Relaxed structures from a DFT study of the gas-phase abstraction Ir(Me-amd)(CO)2 + Cl → Ir(CH3NC(CH2)NCH3)(CO)2 + HCl; Me-amd: N,N'-dimethylacetamidinate

They can include metastable forms and fragments. Learned potentials proposed many of the starting structures.

The reactants' complex (6 C, 1 Cl, 9 H, 1 Ir, 2 N and 2 O atoms, doublet), relaxed in ωB97X-D3(BJ):
21
pbc="F F F"
Ir -0.872 1.291 -0.547
C -1.28 -1.875 -0.953
H -1.983 -1.77 -1.793
H -0.693 -2.792 -1.123
H -1.864 -1.994 -0.024
N -0.432 -0.705 -0.897
C 0.693 -0.634 -0.189
C 1.397 -1.793 0.438
H 2.473 -1.598 0.539
H 1.252 -2.711 -0.145
H 0.976 -1.949 1.445
N 1.034 0.645 -0.047
C 1.979 1.125 0.938
H 2.888 0.503 0.962
H 1.533 1.14 1.947
H 2.282 2.149 0.677
C -0.779 3.144 -0.164
O -0.686 4.247 0.106
C -2.63 1.441 -1.237
O -3.695 1.479 -1.639
Cl -1.594 0.658 1.706
